1. Be-Ta compound Be₁₂Ta (space group C2/m, monoclinic), neutral beryllium vacancy (12-fold site), beryllium-rich, 26 atoms/cell: revPBE (remark: doubtful: it includes the strain energy of another functional's geometry) formation energy E_f 1.81 eV
2. tungsten vanadium selenide WVSe₄ (space group P6̄m2, hexagonal), neutral tungsten vacancy, 24-atom host supercell, chemical potentials taken from the elemental phases: PBE+D3(BJ) formation energy E_f 4.77 eV
3. rock-salt PbSe (space group Fm-3m), neutral Se vacancy, 32-atom cell, Pb-rich: DFT (PBEsol) (remark: doubtful) formation energy E_f 1.25 eV
4. Ca₂AsH (space group P4/mmm, tetragonal), neutral arsenic vacancy, 32-atom host supercell, chemical potentials taken from the elemental phases: MACE-MPA-0 (machine-learned potential) formation energy E_f 3.57 eV
5. GaB₅As₆ (space group Pmm2, orthorhombic), neutral antisite boron on the arsenic sublattice (site 3 of 4), 24-atom host supercell, chemical potentials taken from the elemental phases: r2SCAN+D3(BJ) (remark: doubtful: it includes the strain energy of another functional's geometry) formation energy E_f 2.91 eV
6. Zr₃CN₂ (space group P3̄m1, trigonal), neutral native nitrogen interstitial, 36-atom host supercell, chemical potentials taken from the elemental phases: PET-MAD-S 1.6 (machine-learned potential) formation energy E_f 1.88 eV
7. ordered W₀.₅Mo₀.₅Al₅ (space group P312, trigonal), neutral aluminum vacancy (site 2 of 5), 36-atom host supercell, chemical potentials taken from the elemental phases: DFT (PBE) (remark: doubtful: it includes the strain energy of another functional's geometry) formation energy E_f 1.86 eV
8. ordered Ga₀.₂₅Al₀.₇₅N (space group Pmc2₁, orthorhombic), neutral nitrogen vacancy (site 1 of 4), 32-atom host supercell, chemical potentials taken from the elemental phases: DFT (PBE) formation energy E_f 5.03 eV